DFT results

compound; symmetry; system; theory; result
tetragonal Rb2TeBr6; I4/m; (101) facet, thickness t = 12.4 Å; HSEsol; ionization energy 6.63 eV
rhombohedral Ti2AlC; R3m; (11-20) facet, thickness t = 4.5 Å; DFT-r2SCAN; work function 3.59 eV
orthorhombic ordered Cd0.25Hg0.75As2; C222; -; DFT-r2SCAN; "density 7.008 g/cm³; mean distance to the nearest neighbour 2.540 Å; lattice constant a 11.41 Å; lattice constant b 11.43 Å; lattice constant c 4.776 Å; mean distance from Cd to its 4 nearest neighbours 2.739 Å"
hexagonal TiPo; P6_3/mmc; (10-10) facet, thickness t = 12.9 Å; DFT-r2SCAN; "mean distance to the nearest neighbour 2.888 Å; distance between the film's outermost nuclei 13.10 Å; shortest distance between two atoms 2.874 Å"